We ran PBEsol ΔSCF on r2SCAN geometries on Te on Si's site next to interstitial O in diamond cubic Si in Fd-3m (charge 0, atom: Te with 4 Si at 2.60 to 2.69 Å and 1 O at 3.05 Å, part of the defect) (remark: such values missed their lab check, which had only other elements; one k-point can split like atoms by about 0.3 eV; less sure, as charge may have moved towards the hole) and found that its Te 3d core-level shift with respect to Te_Si in the +2 charge state is -1.19 eV.